ordered Hg₀.₅Zn₀.₅Se (I-42d, #122), (110)-oriented surface, 4.2-Å-thick slab by HSE06 → calculated smallest direct gap 2.521 eV
Ag₂HgGeSe₃Te (Cm, #8) by HSE12 → calculated smallest direct gap 0.647 eV
calcium iodide (CaI₂) (R-3m, #166), freestanding sheet, layer number N = 1 by PBEsol → calculated smallest direct gap 4.356 eV
potassium lutetium oxide (KLuO₂) (P6₃/mmc, #194), (11-20)-oriented surface, 6.7-Å-thick slab by HSE06 → calculated smallest direct gap 3.101 eV